Within HSE06, antimony substituting for tellurium (site 4 of 6) in Cd₆HgSeTe₆ in R3m (1 in 18) (remark: doubtful: a missing or small moment may come from starting with too little spin, or none) is found to have a calculated largest energy gap near the Fermi level of 0.605 eV, a total magnetic moment per cell of 0.000 μ_B and a maximum site-projected spin moment of 0.000 μ_B.

Within HSE06, Cd substituting for Al in In3Ga3Al2N8 in C222 (1 in 4) is found to have a calculated largest energy gap near the Fermi level of 1.793 eV and a calculated energy of the lowest unoccupied state relative to the highest occupied state of 0.000 eV.

Neutral antisite germanium on the arsenic sublattice in Cs₂GeAs₂ in Ibam (30-atom cell) was studied in WC (remark: doubtful), where its calculated largest energy gap near the Fermi level equals 0.503 eV.

Within PBEsol0, Rh substituting for Ti in geikielite (MgTiO3) in R-3 (1 in 8) (remark: doubtful) is found to have a calculated largest energy gap near the Fermi level of 2.568 eV. When undoped MgTiO3 (R-3) is measured, the band gap is 3.7 eV (298 K).

Within HSE06, germanium substituting for antimony (site 4 of 6) in In₂GaAl₃Sb₆ in Pm (1 in 24) is found to have a calculated largest energy gap near the Fermi level of 0.996 eV and a calculated energy of the lowest unoccupied state relative to the highest occupied state of 0.000 eV.

Bromine substituting for oxygen in rutile titanium(IV) oxide (6.25% Br) was studied in HSE06, where its calculated largest energy gap near the Fermi level equals 3.220 eV, its calculated energy of the lowest unoccupied state relative to the highest occupied state equals 0.000 eV, its total magnetic moment per cell equals 1 μ_B and its maximum site-projected spin moment equals 0.179 μ_B. When undoped TiO2 (rutile, P42/mnm) is measured, the band gap is 3.06 eV (298 K, stated as direct).

MnBiSe₂I in C2/m was studied in HSE06 (remark: not the ground state), where its calculated largest energy gap near the Fermi level equals 1.841 eV, its calculated energy of the lowest unoccupied state relative to the highest occupied state equals 1.841 eV and its maximum site-projected spin moment equals 4.534 μ_B.

Within HSE06, a neutral missing sodium atom (site 1 of 2) in Na₂MnSnSe₄ in I4̄ (32-atom cell) is found to have a calculated largest energy gap near the Fermi level of 1.873 eV, a calculated energy of the lowest unoccupied state relative to the highest occupied state of 0.000 eV, a total magnetic moment per cell of 1 μ_B and a maximum site-projected spin moment of 4.535 μ_B.

Y substituting for Mg (3-fold site) in Mg3BN3 in P63/mmc (1 in 24) was studied in HSE06, where its calculated largest energy gap near the Fermi level equals 1.932 eV and its calculated energy of the lowest unoccupied state relative to the highest occupied state equals 0.000 eV.

Within DD-r2SCANH, cadmium substituting for silicon in thortveitite-type YPS (1 in 6) (remark: doubtful) is found to have a calculated largest energy gap near the Fermi level of 4.477 eV.

Neutral interstitial cadmium in ilmenite cadmium metastannate (40-atom cell) was studied in HSE06, where its calculated largest energy gap near the Fermi level equals 2.130 eV and its calculated energy of the lowest unoccupied state relative to the highest occupied state equals 0.000 eV. Measurements on undoped CdSnO3 (ilmenite, R-3) find a band gap of 3.07 eV.

Arsenic substituting for silicon (site 2 of 4) in SnSi₄ in C2/c (1 in 24) was studied in HSE06, where its calculated largest energy gap near the Fermi level equals 0.423 eV and its calculated energy of the lowest unoccupied state relative to the highest occupied state equals 0.000 eV.

Ag₂SnSiTe₄ in Fmm2 was studied in r²SCAN, where its calculated largest energy gap near the Fermi level equals 0.426 eV and its calculated energy of the lowest unoccupied state relative to the highest occupied state equals 0.426 eV.

Sulfur substituting for oxygen (next to 3 Ga) in Ga₄TiO₈ in P1̄ (1 in 16) was studied in PBE0, where its calculated largest energy gap near the Fermi level equals 4.579 eV and its calculated energy of the lowest unoccupied state relative to the highest occupied state equals 4.579 eV.

Within HISS, MgCoCrS4 in Imma is found to have a calculated largest energy gap near the Fermi level of 2.200 eV, a calculated energy of the lowest unoccupied state relative to the highest occupied state of 2.200 eV and a maximum site-projected spin moment of 2.966 μ_B.

Within PBE0, Ta substituting for Ti (site 2 of 3) in Na2Ti6O13 in P-1 (1 in 12) is found to have a calculated largest energy gap near the Fermi level of 3.975 eV, a calculated energy of the lowest unoccupied state relative to the highest occupied state of 1.106 eV, a total magnetic moment per cell of 1 μ_B and a maximum site-projected spin moment of 0.333 μ_B. When undoped Na2Ti6O13 (C2/m) is measured, the band gap is 3.5 eV (powder).